an extra titanium atom in an interstitial position near the (001) Si/SiO2 boundary (atomistic model 2) (1.0 Å into the Si from interface 1, bonded to 3 O + 1 Si at charge +2, bonded to 3 O + 1 Si at charge -1) was studied in HSE06 (remark: one site in one model; this method missed its lab check), where its isotropic Ti-47 hyperfine coupling of the atom with the most spin (charge state +1) equals 11.9 MHz.